Crystal  Space group  Method  Calculated band gap [eV]
Ge2ScSbSe5  R3m  MVS  0.18
KCdP  P-6m2  M11  4.86